Computed values

1. Ag8Cu (C2/m), (100)-oriented surface, slab thickness = 8.7 Å: vdW-DF3-opt2 (remark: doubtful: it includes the strain energy of another functional's geometry) specific surface energy 1.19 J/m^2